{"formula": "cubic Ce2Ni21B6", "sg": "Fm-3m", "xc": "DFT (r2SCAN)", "plasma frequency [eV]": 2.63, "rms Fermi velocity [×10⁵ m/s]": 1.84, "resistivity times mean free path [×10⁻¹⁶ Ω m²]": 14.9}
{"formula": "hexagonal Ag2HfF6", "sg": "P-62m", "xc": "DFT (r2SCAN)", "mean Bader basin volume (Ag) [Å³]": 17.4, "mean Bader basin volume (Hf) [Å³]": 9.3, "mean Bader basin volume (F) [Å³]": 11.2}
{"formula": "PrIr2Ge2", "sg": "P4/nmm", "xc": "DFT (r2SCAN)", "permittivity at 633 nm (ε1)": 0.74, "permittivity at 633 nm (ε2)": 18}
{"formula": "trigonal PbV2Cl6", "sg": "P-31m", "xc": "r²SCAN+U+rVV10", "field gradient Vzz (Pb) [×10²¹ V/m²]": -4.36, "field gradient's asymmetry (Pb)": 0.00, "field gradient Vzz (V) [×10²¹ V/m²]": 0.043, "field gradient's asymmetry (V)": 0.00, "quadrupole coupling size (V) [MHz]": 0.054, "highest NQR line (V) [MHz]": 0.012}